SevenNet-0 (machine-learned potential) gives ordered Si0.125Ge0.875 [#215] a volume per atom of 23 A^3/atom.

DFT (LDA) gives a freestanding sheet of Br3Sb [#148] (1 layer) an ionization energy of 7.2 eV.